An O vacancy with added N (charge +5; 0.3 Å into the amorphous InGa3Zn2O8 from the interface; nearest its centre are N at 0.0 Å, O at 1.2 Å and O at 1.3 Å) in a stack of non-crystalline HfO2 layer over a non-crystalline InGa3Zn2O8 underlayer was studied in PBEsol on HSE06 geometries (remark: atoms' shifts narrowly missed their lab check; one small model of the interface; includes a wider rearrangement of the stack; atoms move off their sites), where its initial-state shift in the 2p binding energy of one zinc atom caused by the defect centered 2.9 Å away equals 1.02 eV, its initial-state shift in the 1s binding energy of one oxygen atom caused by the defect centered 2.9 Å away equals 1.18 eV, its initial-state shift in the 1s binding energy of one oxygen atom caused by the defect centered 3.0 Å away equals 0.80 eV, its initial-state shift in the 1s binding energy of one oxygen atom caused by the defect centered 3.2 Å away equals 0.55 eV, its initial-state shift in the 4f binding energy of one hafnium atom caused by the defect centered 3.2 Å away equals 0.83 eV and its change in O 1s binding energy on introducing the defect (initial-state model, single atom, lower in value of 2 kinds of site 3.6 Å from the defect centre) equals 0.45 eV.
Within PBEsol on HSE06 geometries, an O vacancy with added S (charge +2; 1.4 Å into the amorphous InGa3Zn2O8 from the interface; nearest its centre are S at 0.0 Å, O at 1.7 Å and Al at 2.3 Å) in a stack of non-crystalline Al2O3 layer over a non-crystalline InGa3Zn2O8 underlayer (remark: atoms' shifts narrowly missed their lab check; one small model of the interface; includes a wider rearrangement of the stack; an unsure alignment; atoms move off their sites) is found to have an initial-state shift in the 2p binding energy of one zinc atom caused by the defect centered 3.3 Å away of 0.38 eV, a change in O 1s binding energy on introducing the defect (initial-state model, single atom, lower in value of 2 kinds of site 3.4 Å from the defect centre) of 0.16 eV, an initial-state O 1s core-level shift (CLS) in binding energy due to the defect for a single atom at 3.4 Å from its centre (higher in value of 2 inequivalent sites there) of 0.45 eV and an initial-state shift in the 1s binding energy of one oxygen atom caused by the defect centered 3.5 Å away of 0.32 eV.